Calculated properties

Task: estimate the revTPSS result for rubidium gold tin silicide (Rb2Au6SnSi) (R3m) (remark: doubtful: it includes the strain energy of another functional's geometry).
Answer: E_form -0.11 eV atom⁻¹

Task: estimate the PBEsol result for barium indium gallium oxide (Ba2InGaO5) (Cm).
Answer: E_form -2.21 eV atom⁻¹

Q: What does r²SCAN give for hafnium tantalum niobium carbide (HfTaNb2C4) (R3m)?
A: The E_form is -0.84 eV atom⁻¹.

Q: What does r²SCAN give for magnesium rhodium silicide (MgRhSi2) (Cmcm)?
A: The E_form is -0.52 eV atom⁻¹.